Relaxed structures from a DFT study of these cases:
- Sn on Ga's site with added H near the interface of amorphous HfO2 on amorphous InGaZnO4
- Sn on Ga's site near the interface of amorphous HfO2 on amorphous InGaZnO4

They can include metastable forms and reference structures, such as a clean host or a free molecule. Learned potentials proposed many of the starting structures, and made any amorphous part.

A periodic cell (Ga19Hf40In20O160SnZn20, charge +1), relaxed in HSE06:
260
Lattice="11 0 0 0 11 0 0 0 26.3517" pbc="T T T"
O 7.983 1.092 0.056
O 6.09 8.445 0.129
In 1.72 9.324 0.318
O 4.411 5.793 0.436
O 5.187 0.165 0.558
Ga 0.825 4.342 0.734
O 3.467 8.322 0.686
O 10.349 5.605 0.845
In 9.633 2.102 0.965
Zn 5.21 2.108 1.077
O 0.168 7.982 1.153
O 7.692 9.826 1.5
O 7.184 5.435 1.639
Zn 6.944 7.481 1.611
In 9.706 9.548 1.912
In 4.847 9.607 1.859
O 0.761 10.287 1.949
Zn 7.268 0.641 2.023
In 1.895 1.032 1.976
O 0.732 2.833 2.011
O 1.816 5.389 1.982
Ga 8.988 5.527 2.202
In 3.627 6.633 2.187
O 3.618 2.175 2.254
O 8.755 7.469 2.311
O 6.605 2.451 2.433
Ga 0.654 6.801 2.497
O 9.218 3.691 2.645
O 9.262 0.869 2.672
O 5.333 7.774 2.805
Zn 2.91 3.809 2.912
Zn 6.202 4.28 2.923
O 3.231 10.445 2.948
O 2.009 7.854 3.097
O 4.479 4.937 3.449
O 5.871 10.882 3.385
O 10.441 5.965 3.622
Zn 4.281 0.985 3.748
Ga 1.665 9.615 3.671
In 0.071 3.904 3.798
Zn 8.103 2.505 3.887
O 10.224 9.335 4.001
O 1.242 0.6 4.165
O 7.609 6.026 4.511
In 9.029 7.625 4.496
In 10.155 0.45 4.571
O 1.951 4.034 4.603
In 5.704 7.257 4.787
Ga 6.818 10.425 4.861
O 3.591 6.835 5.039
O 7.222 8.686 5.015
O 6.726 3.355 5.056
O 10.15 2.67 5.157
O 8.128 0.721 5.258
O 3.735 1.898 5.354
In 3.676 4.809 5.508
O 1.83 9.232 5.546
Ga 7.228 4.887 5.905
In 1.969 0.962 6.106
Zn 5.394 2.258 6.134
O 5.898 0.15 6.303
O 5.633 5.724 6.324
Ga 2.927 7.97 6.278
O 9.912 7.559 6.418
O 10.899 0.007 6.49
Zn 0.13 9.055 6.551
O 4.676 8.543 6.743
Ga 10.513 3.077 6.915
Ga 7.634 0.991 7.115
O 10.996 4.814 7.231
O 8.28 4.951 7.413
O 3.409 4.374 7.507
Ga 9.711 6.138 7.524
Ga 4.788 10.23 7.461
O 0.973 2.133 7.636
O 3.053 10.887 7.566
O 6.418 2.287 7.744
O 9.112 2.209 7.764
Zn 5.571 7.06 7.751
O 2.102 7.239 7.773
Zn 1.717 5.257 7.91
O 8.354 10.617 8.107
In 10.264 0.456 8.448
O 0.479 9.584 8.64
O 7.108 7.434 8.806
In 7.73 3.463 8.97
O 5.642 10.516 9.025
Ga 2.216 10.199 9.081
O 10.165 6.668 9.242
Zn 1.911 2.401 9.293
Ga 4.216 4.522 9.271
O 4.518 6.453 9.267
In 7.381 9.344 9.441
Zn 5.39 1.396 9.623
Ga 2.803 7.241 9.567
O 3.864 2.709 9.665
O 3.491 9.021 9.659
O 2.383 5.347 9.864
Ga 10.762 8.355 9.85
O 6.089 4.486 10.027
O 1.984 0.577 10.218
O 7.123 1.934 10.335
O 10.106 0.998 10.396
O 9.08 3.947 10.519
O 9.221 9.052 10.544
In 6.287 6.609 10.591
Ga 9.604 5.691 10.721
O 1.325 7.879 10.7
O 1.33 3.019 11.078
Ga 4.522 9.793 11.086
O 6.175 8.913 11.234
O 4.751 0.593 11.401
In 8.386 0.748 11.468
Zn 0.609 0.435 11.579
Ga 1.892 4.801 11.605
O 8.2 6.48 11.559
In 3.252 1.973 11.738
Zn 6.692 3.328 11.785
O 0.033 5.278 11.804
In 10.344 3.27 12.156
O 3.556 4.034 12.173
O 4.957 6.747 12.159
O 3.365 9.277 12.494
In 8.881 8.372 12.57
O 0.307 9.84 12.574
Sn 1.551 8.284 12.748
O 7.628 2.02 12.93
O 2.169 6.3 12.942
O 10.623 1.456 13.041
O 8.323 10.372 12.961
Ga 4.447 5.31 13.093
O 6.205 4.465 13.309
O 10.673 7.462 13.282
Zn 5.773 8.136 13.266
O 2.445 1.017 13.385
Zn 7.776 5.762 13.631
O 0.994 3.786 13.717
O 9.379 4.584 13.831
O 7.511 7.63 13.892
Zn 10.085 10.702 13.914
Hf 0.311 5.699 14.062
Zn 3.236 10.281 14.175
Hf 7.096 1.104 14.624
Hf 1.139 1.98 14.563
O 5.234 2.12 14.812
O 2.033 8.608 14.784
O 4.411 5.512 14.943
O 4.845 8.478 14.937
O 8.576 0.006 15.443
Hf 5.798 4.003 15.415
O 0.387 0.113 15.468
O 10.361 2.473 15.627
O 1.742 5.932 15.617
O 7.608 2.726 15.68
Hf 3.398 7.2 15.676
O 10.233 5.904 15.803
O 5.853 10.878 15.768
Hf 9.212 4.122 15.924
O 7.292 5.293 15.915
O 2.444 2.407 16.016
O 3.157 10.727 16.065
Hf 4.407 1.292 16.544
Hf 9.767 0.887 16.686
Hf 5.874 9.061 16.688
Hf 1.343 9.726 16.764
O 4.728 3.495 17.024
O 7.527 8.058 17.066
O 10.735 8.205 17.088
Hf 0.612 6.328 17.282
O 4.65 7.545 17.315
O 2.243 7.88 17.292
O 0.262 4.153 17.369
Hf 2.137 3.392 17.739
O 8.822 4.622 17.84
Hf 7.391 5.992 17.882
O 10.687 10.586 17.902
O 5.869 1.304 18.047
Hf 9.163 8.795 18.209
O 9.445 1.965 18.332
O 3.478 1.958 18.42
O 2.331 10.258 18.418
O 2.285 5.288 18.484
O 8.168 10.552 18.466
O 5.293 9.693 18.585
O 6.117 4.938 18.822
O 1.095 2.281 19.027
Hf 3.51 8.457 18.971
Hf 5.351 3.075 19.076
Hf 10.27 3.711 19.195
O 8.432 7.148 19.205
O 10.815 6.016 19.25
Hf 6.391 0.179 19.745
Hf 9.789 0.434 19.748
O 1.607 7.953 19.783
Hf 2.658 0.743 19.85
O 10.008 9.168 20.024
O 6.96 2.431 20.158
O 3.933 6.904 20.229
Hf 1.657 5.967 20.32
O 8.831 4.63 20.365
O 4.705 1.196 20.478
O 0.684 0.18 20.69
O 4.41 3.836 20.746
O 3.272 9.841 20.652
O 9.874 2.224 20.782
O 0.617 4.191 20.821
O 8.175 0.128 20.942
Hf 9.427 6.473 20.897
Hf 0.762 9.159 21.172
O 2.446 2.006 21.504
O 6.085 9.808 21.464
Hf 7.725 3.525 21.662
Hf 4.58 5.661 21.751
O 0.216 7.052 21.757
Hf 0.551 2.395 21.882
O 8.131 7.735 21.852
O 6.566 5.232 22.041
O 2.51 5.836 22.146
Hf 4.292 2.331 22.35
Hf 4.271 9.354 22.384
Hf 8.008 9.68 22.369
O 2.167 8.705 22.649
O 10.174 9.53 22.627
O 8.951 5.437 22.758
O 4.169 0.279 22.939
O 6.32 2.474 22.899
O 5.071 7.407 22.928
O 8.899 2.803 23.204
O 4.199 4.243 23.254
O 0.654 0.853 23.49
Hf 7.286 6.672 23.456
Hf 1.559 6.98 23.489
O 0.524 3.436 23.595
O 8.563 0.062 24.007
O 7.237 8.726 24.06
Hf 9.735 4.396 24.333
O 3.321 2.122 24.387
Hf 10.475 10.436 24.413
Hf 7.497 1.936 24.502
O 0.114 6.033 24.591
O 4.063 9.317 24.56
O 6.182 0.352 24.657
O 3 6.387 24.733
O 5.904 5.902 24.818
O 0.659 8.649 24.944
Hf 4.187 0.297 24.999
Hf 1.25 2.058 25.034
O 8.546 6.37 25.112
Hf 3.957 4.388 25.23
Hf 4.63 7.46 25.343
O 8.175 3.657 25.441
Hf 10.161 7.279 25.846
Hf 7.343 10.008 25.77
O 5.479 3.206 25.882
O 9.324 9.237 25.866
O 10.87 0.767 25.974
O 10.708 3.301 25.95
O 2.232 3.726 26.051
O 2.42 0.367 26.203
Zn 6.792 4.791 26.203

A periodic cell (Ga19Hf40In20O160SnZn20, net moment 1 μB), relaxed in HSE06:
260
Lattice="11 0 0 0 11 0 0 0 26.3517" pbc="T T T"
O 7.941 1.069 0.04
O 6.078 8.414 0.075
In 1.74 9.333 0.218
O 4.361 5.738 0.422
O 5.226 0.086 0.465
Ga 0.85 4.33 0.712
O 3.444 8.289 0.656
O 10.382 5.591 0.836
In 9.614 2.09 0.928
Zn 5.254 2.021 1.017
O 0.214 7.963 1.11
Zn 6.994 7.471 1.549
O 7.679 9.766 1.49
O 7.197 5.397 1.668
In 4.865 9.554 1.792
O 0.772 10.276 1.837
In 1.908 1.017 1.921
In 9.721 9.536 1.853
Zn 7.301 0.577 2.042
O 0.766 2.813 1.969
O 1.843 5.359 1.962
O 3.666 2.124 2.201
Ga 9.012 5.475 2.186
In 3.639 6.598 2.193
O 8.793 7.419 2.281
O 6.649 2.386 2.381
Ga 0.657 6.759 2.451
O 9.305 0.791 2.619
O 9.248 3.628 2.618
O 5.372 7.724 2.738
Zn 2.961 3.769 2.842
O 3.231 10.415 2.813
Zn 6.233 4.183 2.906
O 1.998 7.803 3.105
O 5.868 10.813 3.345
O 4.529 4.854 3.421
O 10.472 5.893 3.595
Ga 1.66 9.592 3.553
Zn 4.261 0.902 3.709
In 0.114 3.822 3.781
Zn 8.172 2.417 3.869
O 10.325 9.236 3.902
O 1.246 0.554 4.08
O 2.01 3.975 4.53
O 7.685 5.915 4.522
In 9.116 7.551 4.481
In 10.207 0.314 4.563
In 5.815 7.111 4.683
Ga 6.849 10.322 4.788
O 3.704 6.78 4.889
O 7.287 8.591 4.931
O 6.773 3.215 5.049
O 10.194 2.556 5.121
O 8.175 0.622 5.161
O 3.745 1.662 5.392
O 2.082 9.373 5.418
In 3.665 4.773 5.487
Ga 7.271 4.751 5.899
In 2.037 0.554 6.075
Zn 5.433 2.107 6.089
Ga 3.024 7.944 6.088
O 5.963 0.05 6.239
O 5.65 5.569 6.253
O 9.937 7.412 6.414
O 10.979 10.688 6.438
O 4.753 8.442 6.663
Zn 0.409 8.724 6.654
Ga 10.623 2.919 6.88
Ga 7.726 0.878 7.028
O 0.116 4.643 7.209
O 1.835 7.298 7.307
O 8.348 4.766 7.392
Ga 4.892 10.108 7.42
O 3.331 4.342 7.484
Ga 9.796 5.936 7.456
O 1.001 1.834 7.563
Zn 5.615 6.952 7.637
O 6.492 2.134 7.734
O 9.187 2.063 7.712
O 3.169 10.714 7.719
O 8.478 10.427 7.855
Zn 1.764 5.461 7.967
In 10.348 0.241 8.384
O 7.202 7.213 8.647
O 0.657 9.442 8.697
O 5.846 10.355 8.918
Zn 2.114 2.228 9.034
In 7.837 3.284 8.983
O 4.53 6.348 9.086
Ga 4.27 4.449 9.163
O 10.379 6.386 9.189
In 7.584 9.143 9.173
Ga 2.391 9.975 9.257
Zn 5.514 1.264 9.457
O 3.955 2.623 9.543
Ga 10.949 8.098 9.746
O 6.141 4.424 9.944
O 2.43 5.292 9.965
O 3.655 8.859 9.988
O 1.976 0.398 10.291
O 9.805 0.801 10.271
Ga 3.235 7.025 10.321
O 9.335 8.678 10.3
O 7.101 1.879 10.439
In 6.367 6.543 10.491
O 9.1 3.839 10.595
Ga 9.687 5.566 10.708
O 1.369 2.747 10.828
O 1.425 7.754 10.824
O 6.541 8.751 11.029
O 4.803 0.493 11.14
Ga 4.904 9.68 11.21
Zn 0.392 0.979 11.284
In 3.309 1.796 11.543
Ga 1.726 4.4 11.518
In 8.16 0.52 11.645
O 8.233 6.307 11.552
Zn 6.728 3.327 11.73
O 4.547 6.633 11.661
O 0.075 5.21 11.879
O 3.442 3.917 12.168
In 8.752 8.306 12.346
O 9.575 10.177 12.474
In 9.788 3.274 12.58
Sn 1.354 8.471 12.783
Ga 4.421 5.282 12.861
O 4.196 9.276 12.893
O 7.988 2.203 12.982
O 10.882 1.598 13.097
O 6.151 4.545 13.136
O 6.828 10.786 13.199
O 10.619 7.551 13.261
O 2.716 1.075 13.387
O 2.209 6.741 13.419
O 1.175 3.933 13.659
Zn 7.709 5.868 13.687
O 7.397 7.743 13.734
Zn 5.952 8.959 13.789
O 9.441 4.744 13.981
Zn 10.232 10.841 14.041
Hf 0.367 5.775 14.12
Zn 3.411 10.425 14.215
Hf 1.446 2.149 14.498
Hf 7.164 1.066 14.696
O 4.336 5.647 14.702
O 1.925 8.925 14.79
O 5.513 2.36 15.165
Hf 3.181 7.309 15.297
O 8.76 0.02 15.354
O 0.513 0.291 15.444
Hf 5.673 4.337 15.429
O 4.886 8.418 15.465
O 7.363 5.279 15.622
O 8.383 2.533 15.746
O 1.756 5.846 15.792
O 2.824 2.692 15.922
O 10.306 6.083 15.871
O 5.917 10.948 15.912
O 0.084 2.772 15.965
O 3.156 10.896 16.095
Hf 9.184 4.386 16.156
Hf 9.841 1.243 16.543
Hf 4.444 1.324 16.638
Hf 1.305 9.815 16.73
O 7.568 7.895 16.956
O 10.837 8.316 17.144
Hf 6.018 9.182 17.055
O 2.475 7.972 17.161
O 5.419 4.437 17.369
Hf 0.656 6.476 17.408
Hf 1.721 3.361 17.543
O 10.888 4.401 17.639
O 10.311 10.662 17.767
O 8.329 4.713 17.942
O 5.859 1.614 18.091
O 5.168 7.581 18.06
Hf 9.039 8.755 18.14
Hf 6.791 6.183 18.18
O 9.27 1.996 18.325
O 3.445 2.342 18.338
O 7.561 10.158 18.333
O 2.117 10.342 18.424
O 2.108 5.189 18.545
O 4.907 10.135 18.57
O 0.969 2.018 18.751
Hf 3.527 8.596 19.052
Hf 5.239 3.329 19.195
Hf 9.824 3.783 19.277
O 10.603 6.224 19.308
O 8.158 7.243 19.284
Hf 6.297 0.345 19.733
Hf 9.845 0.459 19.661
O 5.834 5.378 19.738
O 1.676 7.827 19.71
Hf 2.576 0.89 19.76
O 10.021 9.186 19.912
O 6.834 2.593 20.235
O 4.57 1.337 20.427
Hf 1.38 5.825 20.356
O 8.627 4.778 20.494
O 8.158 0.126 20.727
O 0.596 0.25 20.696
O 0.39 4.115 20.727
O 4.259 7.68 20.702
O 2.989 9.985 20.656
O 9.747 2.226 20.759
O 4.167 3.896 20.812
Hf 9.274 6.639 20.934
Hf 0.815 9.174 21.064
O 2.293 2.09 21.423
O 6.023 9.991 21.458
Hf 4.671 5.786 21.598
O 0.157 7.083 21.745
Hf 7.557 3.632 21.797
Hf 0.399 2.322 21.902
O 7.99 7.847 21.885
O 2.543 5.969 21.972
Hf 4.154 2.392 22.343
O 6.505 5.277 22.294
Hf 4.208 9.27 22.277
Hf 7.934 9.808 22.329
O 10.126 9.603 22.537
O 2.102 8.717 22.616
O 8.923 5.573 22.834
O 4.052 0.274 22.86
O 6.197 2.492 22.922
O 5.107 7.434 23.108
O 8.787 2.884 23.233
O 4.159 4.332 23.221
Hf 1.541 6.988 23.441
O 0.614 0.868 23.457
O 0.446 3.449 23.555
Hf 7.25 6.769 23.575
O 8.539 0.152 23.95
O 7.277 8.823 24.067
O 3.284 2.159 24.32
Hf 9.702 4.434 24.357
Hf 10.414 10.443 24.356
O 3.988 9.306 24.51
O 6.149 0.349 24.578
Hf 7.383 1.992 24.555
O 0.091 6.051 24.565
O 2.951 6.368 24.691
Hf 4.154 0.277 24.88
O 5.901 5.883 24.896
O 0.631 8.654 24.879
Hf 1.221 2.07 25.014
Hf 3.98 4.367 25.182
O 8.511 6.408 25.219
Hf 4.577 7.439 25.315
O 8.196 3.658 25.526
O 5.532 3.113 25.788
Hf 10.17 7.302 25.842
Hf 7.288 10.034 25.765
O 10.838 0.779 25.921
O 10.712 3.307 25.932
O 9.319 9.269 25.856
O 2.234 3.714 26.003
O 2.409 0.397 26.119
Zn 6.786 4.785 26.241

A periodic cell (Ga19Hf40In20O160SnZn20, charge -1), relaxed in HSE06:
260
Lattice="11 0 0 0 11 0 0 0 26.3517" pbc="T T T"
O 7.944 1.071 0.041
O 6.076 8.412 0.08
In 1.743 9.33 0.217
O 4.358 5.739 0.428
O 5.229 0.085 0.465
Ga 0.845 4.33 0.712
O 3.443 8.286 0.66
O 10.377 5.589 0.838
In 9.617 2.087 0.932
Zn 5.254 2.019 1.021
O 0.214 7.96 1.109
Zn 6.991 7.464 1.55
O 7.675 9.766 1.493
O 7.194 5.391 1.673
In 9.718 9.538 1.849
In 4.864 9.551 1.79
O 0.769 10.273 1.832
In 1.903 1.013 1.919
Zn 7.302 0.579 2.039
O 0.762 2.811 1.968
O 1.839 5.358 1.958
O 3.662 2.114 2.198
Ga 9.008 5.472 2.188
In 3.64 6.593 2.207
O 8.793 7.417 2.274
O 6.655 2.385 2.374
Ga 0.654 6.755 2.447
O 9.309 0.783 2.618
O 9.246 3.625 2.621
O 5.375 7.724 2.741
Zn 2.953 3.761 2.83
O 3.227 10.407 2.809
Zn 6.238 4.176 2.925
O 1.99 7.802 3.1
O 5.863 10.814 3.337
O 4.521 4.837 3.409
O 10.468 5.89 3.592
Ga 1.651 9.59 3.551
Zn 4.251 0.891 3.71
In 0.109 3.818 3.787
Zn 8.174 2.41 3.878
O 10.327 9.234 3.895
O 1.245 0.55 4.079
O 2.006 3.971 4.517
O 7.682 5.92 4.512
In 9.118 7.55 4.476
In 10.207 0.308 4.569
In 5.813 7.133 4.694
Ga 6.85 10.329 4.776
O 3.699 6.773 4.857
O 7.297 8.6 4.916
O 6.753 3.224 5.026
O 10.181 2.547 5.116
O 8.173 0.626 5.158
O 3.737 1.654 5.388
O 2.075 9.364 5.41
In 3.665 4.768 5.473
Ga 7.261 4.753 5.886
In 2.033 0.544 6.085
Zn 5.423 2.103 6.09
Ga 3.014 7.928 6.065
O 5.955 0.047 6.22
O 5.646 5.579 6.236
O 9.934 7.403 6.402
O 10.977 10.684 6.439
O 4.755 8.428 6.625
Zn 0.407 8.714 6.662
Ga 10.614 2.901 6.882
Ga 7.724 0.861 7.036
O 0.112 4.629 7.173
O 1.829 7.261 7.272
O 8.339 4.75 7.37
Ga 9.79 5.917 7.434
Ga 4.896 10.089 7.402
O 3.344 4.324 7.456
O 1 1.831 7.558
Zn 5.588 6.941 7.641
O 9.181 2.05 7.718
O 6.491 2.128 7.716
O 3.17 10.675 7.704
O 8.49 10.41 7.844
Zn 1.766 5.426 7.954
In 10.355 0.223 8.404
O 7.179 7.21 8.637
O 0.662 9.415 8.679
O 5.872 10.355 8.877
In 7.813 3.281 8.975
Zn 2.08 2.184 9.072
O 4.49 6.342 9.07
Ga 4.237 4.429 9.169
O 10.338 6.35 9.165
In 7.594 9.132 9.176
Ga 2.398 9.945 9.259
Zn 5.493 1.24 9.453
O 3.943 2.592 9.531
Ga 10.966 8.048 9.725
O 6.119 4.423 9.927
O 2.443 5.197 9.936
O 3.659 8.848 10.007
O 1.962 0.394 10.242
O 9.816 0.791 10.285
Ga 3.189 6.999 10.312
O 9.358 8.664 10.281
O 7.074 1.877 10.432
In 6.339 6.544 10.481
O 9.051 3.831 10.599
Ga 9.658 5.554 10.698
O 1.425 7.624 10.743
O 1.361 2.7 10.874
O 6.541 8.748 11.02
O 4.779 0.455 11.118
Zn 0.399 0.869 11.334
Ga 4.891 9.646 11.256
In 3.315 1.781 11.547
Ga 1.722 4.368 11.521
O 8.205 6.303 11.532
In 8.128 0.539 11.647
O 4.523 6.622 11.64
Zn 6.763 3.351 11.727
O 0.053 5.167 11.851
O 3.452 3.906 12.164
In 8.75 8.299 12.328
O 9.479 10.201 12.492
In 9.824 3.275 12.579
Sn 1.283 8.634 12.702
Ga 4.425 5.28 12.85
O 8.005 2.226 12.977
O 4.255 9.27 12.952
O 10.903 1.59 13.118
O 6.159 4.558 13.132
O 10.574 7.531 13.21
O 6.795 10.831 13.219
O 2.758 1.097 13.413
O 2.159 6.844 13.427
O 1.184 3.958 13.645
Zn 7.724 5.875 13.674
O 7.399 7.746 13.733
Zn 5.979 8.98 13.84
O 9.442 4.752 13.975
Zn 10.272 10.814 14.03
Hf 0.379 5.843 14.081
Zn 3.363 10.403 14.221
Hf 1.471 2.179 14.49
Hf 7.188 1.084 14.703
O 4.331 5.667 14.677
O 1.944 8.949 14.909
O 5.547 2.39 15.168
Hf 3.16 7.343 15.284
O 8.787 0.035 15.352
Hf 5.666 4.369 15.422
O 0.53 0.298 15.456
O 4.897 8.427 15.513
O 7.362 5.298 15.626
O 8.434 2.553 15.743
O 1.769 5.862 15.788
O 2.858 2.734 15.915
O 10.324 6.111 15.857
O 5.949 10.975 15.942
O 0.143 2.774 15.985
Hf 9.195 4.421 16.137
O 3.18 10.937 16.119
Hf 9.872 1.253 16.538
Hf 4.463 1.355 16.629
Hf 1.331 9.816 16.725
O 7.58 7.917 16.965
Hf 6.024 9.198 17.07
O 2.492 7.94 17.218
O 10.85 8.328 17.162
O 5.423 4.453 17.372
Hf 0.677 6.488 17.395
Hf 1.731 3.371 17.532
O 10.894 4.417 17.633
O 10.303 10.672 17.782
O 8.34 4.729 17.939
O 5.868 1.626 18.107
O 5.193 7.594 18.095
Hf 9.054 8.77 18.144
Hf 6.795 6.199 18.182
O 9.283 2.007 18.325
O 3.457 2.354 18.337
O 7.58 10.177 18.362
O 2.147 10.335 18.44
O 2.113 5.19 18.553
O 4.923 10.136 18.603
O 0.987 2.026 18.751
Hf 3.529 8.601 19.056
Hf 5.243 3.342 19.194
Hf 9.825 3.798 19.263
O 10.61 6.231 19.314
O 8.165 7.254 19.289
Hf 6.298 0.352 19.738
Hf 9.831 0.469 19.663
O 5.838 5.386 19.744
O 1.681 7.836 19.744
Hf 2.58 0.896 19.751
O 10.021 9.187 19.93
O 6.836 2.608 20.243
O 4.571 1.344 20.436
Hf 1.381 5.83 20.354
O 8.63 4.789 20.494
O 0.588 0.263 20.696
O 0.391 4.119 20.731
O 4.259 7.685 20.72
O 2.984 9.993 20.68
O 8.155 0.14 20.752
O 9.741 2.24 20.758
O 4.168 3.902 20.814
Hf 9.279 6.649 20.93
Hf 0.821 9.186 21.072
O 2.295 2.092 21.428
O 6.025 9.992 21.476
Hf 4.673 5.79 21.597
Hf 7.568 3.64 21.797
O 0.154 7.084 21.759
Hf 0.399 2.328 21.893
O 7.99 7.847 21.894
O 2.544 5.968 21.976
Hf 4.155 2.395 22.341
O 6.505 5.279 22.299
Hf 4.207 9.273 22.282
Hf 7.934 9.808 22.335
O 10.126 9.604 22.549
O 2.101 8.719 22.633
O 8.92 5.568 22.839
O 4.054 0.279 22.867
O 6.202 2.499 22.927
O 5.109 7.434 23.12
O 8.795 2.879 23.235
O 4.159 4.333 23.226
Hf 1.539 6.986 23.437
O 0.612 0.869 23.459
O 0.447 3.45 23.556
Hf 7.248 6.768 23.578
O 8.538 0.152 23.958
O 7.279 8.824 24.076
O 3.282 2.163 24.325
Hf 9.701 4.434 24.356
Hf 10.415 10.444 24.36
O 3.99 9.309 24.519
O 6.15 0.351 24.581
Hf 7.388 1.991 24.55
O 0.09 6.051 24.572
O 2.949 6.366 24.696
Hf 4.155 0.281 24.882
O 5.899 5.881 24.903
O 0.626 8.656 24.885
Hf 1.22 2.072 25.01
Hf 3.977 4.368 25.184
O 8.508 6.412 25.222
Hf 4.575 7.436 25.318
O 8.191 3.662 25.521
O 5.526 3.115 25.796
Hf 10.168 7.303 25.843
Hf 7.285 10.036 25.767
O 10.841 0.782 25.926
O 10.708 3.307 25.933
O 9.318 9.273 25.864
O 2.231 3.715 26.006
O 2.409 0.395 26.119
Zn 6.777 4.777 26.248
